Crystal	Symmetry	Case	Theory	Remark	Result
Al2ZnSc2	P4/mbm, #127	-	HSE06	doubtful	density of states N(E) averaged over approximately E_F ± 0.2 eV 0.278 states/eV per atom
Al5Cu2Ni3	Cmmm, #65	-	SG4	-	density of states N(E) averaged over approximately E_F ± 0.2 eV 0.261 states/eV per atom
Cu3AsSe4(110)	Pmn21, #31	film thickness 10.1 Å	LDA	-	density of states N(E) averaged over approximately E_F ± 0.2 eV 0.590 states/eV per atom
Pt2RhRu5(11-20)	P3m1, #156	film thickness 4.1 Å	HSE06	-	density of states N(E) averaged over approximately E_F ± 0.2 eV 0.946 states/eV per atom
Fe2V3	P4/mmm, #123	-	r2SCAN	doubtful	density of states N(E) averaged over approximately E_F ± 0.2 eV 0.788 states/eV per atom; maximum site-projected spin moment 2.532 μB
Al2PtBa(001)	Cmcm, #63	film thickness 3.7 Å	rMS-RPBEl	-	density of states N(E) averaged over approximately E_F ± 0.2 eV 0.651 states/eV per atom
Mg2InN	R-3m	(11-20) surface, 8.0 Å film	r2SCAN	doubtful	density of states N(E) averaged over approximately E_F ± 0.2 eV 0.168 states/eV per atom
Al2LaBaGe2(11-20)	P-3m1, #164	film thickness 8.6 Å	r2SCAN+SOC	-	density of states N(E) averaged over approximately E_F ± 0.2 eV 0.429 states/eV per atom